Simulation summary

With r²SCAN, we obtain for Al3 Ga3 S6 Se2 Te1 in Cm, no. 8 (+2% isotropic strain within the (001) plane) a reciprocal of the direction-averaged inverse hole effective mass of 0.836 m₀, a strain energy per atom of 4.529 meV per atom and a mean biaxial stress (tension positive) of 1.567 GPa. With PBEsol, we obtain for InAl3As2P2 in P3m1 (-1% uniaxial strain along [11-20]) a reciprocal of the direction-averaged inverse hole effective mass of 0.304 m₀, a strain energy per atom of 0.785 meV per atom and a uniaxial stress σ (positive in tension) of -1.055 GPa. With PBEsol, we obtain for antifluorite Mg<sub>2</sub>C (remark: doubtful) a reciprocal of the direction-averaged inverse hole effective mass of 0.339 m₀. With HSE06+D3(BJ), we obtain for C<sub>18</sub>H<sub>12</sub>N<sub>4</sub> in P-1, no. 2 (pressure: 0.5 GPa) (remark: doubtful) a reciprocal of the direction-averaged inverse hole effective mass of 0.685 m₀. With PBEsol, we obtain for RbLi2BrCl2 in Immm (+0.8% uniaxial strain along [010]) (remark: doubtful) a reciprocal of the direction-averaged inverse hole effective mass of 1.395 m₀. With PBEsol, we obtain for tetragonal CaTiO<sub>3</sub> in I4/mcm, no. 140 ([110] axis strained uniaxially by +0.75%) (remark: doubtful) a reciprocal of the direction-averaged inverse hole effective mass of 1.992 m₀. Calculations on Br6 Pd1 S2 in P-1, no. 2 (constrained to the PdSe<sub>2</sub>Br<sub>6</sub> lattice) with LDA (remark: doubtful) yield a reciprocal of the direction-averaged inverse hole effective mass of 1.592 m₀. With r²SCAN, we obtain for O6 Pb1 Ta2 in P4/mmm, no. 123 (remark: doubtful) a reciprocal of the direction-averaged inverse hole effective mass of 1.037 m₀. With PBEsol, we obtain for KLiSn4Cl10 in I422 (at 3 GPa) a reciprocal of the direction-averaged inverse hole effective mass of 0.927 m₀. Calculations on Be3 Mg2 S4 Se1 in Imm2, no. 44 with r²SCAN yield a reciprocal of the direction-averaged inverse hole effective mass of 0.776 m₀. With PBEsol, we obtain for Ba1 Mg2 O7 Si2 in C2/c, no. 15 ([100] axis strained uniaxially by -1%) (remark: doubtful) a reciprocal of the direction-averaged inverse hole effective mass of 5.982 m₀. With LDA, we obtain for Mg1 O6 Sc2 Si1 in R-3, no. 148 (remark: doubtful) a reciprocal of the direction-averaged inverse hole effective mass of 2.340 m₀.